Simulation summary

r²SCAN gives Cu<sub>2</sub>CdSiP<sub>4</sub> in Pc a crystallographic density D<sub>x</sub> of 4.81 g/cc and an E<sub>coh</sub> per atom of 3.45 eV/atom.

r²SCAN gives Nb<sub>4</sub>As<sub>3</sub>Se in P-6m2 a crystallographic density D<sub>x</sub> of 7.94 g/cc, a signed distance to the hull of all other phases (positive above) of 31 meV/atom, an E<sub>coh</sub> per atom of 5.41 eV/atom and a density of states at the Fermi level of 0.39 per eV per atom.

optB86b-vdW gives CsLaCuTe<sub>3</sub> in Cmcm a crystallographic density D<sub>x</sub> of 5.44 g/cc, a signed distance to the hull of all other phases (positive above) of 89 meV/atom and a density of states at the Fermi level of 0.89 per eV per atom.

r2SCAN+rVV10 predicts that BeIn<sub>6</sub>As<sub>4</sub>Se<sub>4</sub> in P-42m has a crystallographic density D<sub>x</sub> of 5.40 g/cc, a signed distance to the hull of all other phases (positive above) of 10 meV/atom and an E<sub>coh</sub> per atom of 3.39 eV/atom.

r2SCAN+rVV10 gives KMgP in P4/nmm a crystallographic density D<sub>x</sub> of 2.13 g/cc, a signed distance to the hull of all other phases (positive above) of -172 meV/atom and an E<sub>coh</sub> per atom of 2.91 eV/atom.

r²SCAN predicts that wurtzite BeS in P63mc has a crystallographic density D<sub>x</sub> of 2.35 g/cc, a signed distance to the hull of all other phases (positive above) of 8 meV/atom and an E<sub>coh</sub> per atom of 4.58 eV/atom. As measured, BeS (ZnS type, F-43m) has a density of 2.36 g/cm³. As measured, BeS (zincblende, F-43m) has a cohesive energy of 200.8 kcal/mol.

r²SCAN gives Ba<sub>2</sub>Ta<sub>5</sub>Nb<sub>9</sub>WO<sub>32</sub> in P1 a crystallographic density D<sub>x</sub> of 7.19 g/cc, a signed distance to the hull of all other phases (positive above) of 25 meV/atom and an E<sub>coh</sub> per atom of 7.00 eV/atom.

PBEsol gives Zr<sub>6</sub>MnCo<sub>12</sub>ZnAl<sub>6</sub> in R-3 a crystallographic density D<sub>x</sub> of 7.13 g/cc, a signed distance to the hull of all other phases (positive above) of 69 meV/atom and a density of states at the Fermi level of 0.24 per eV per atom.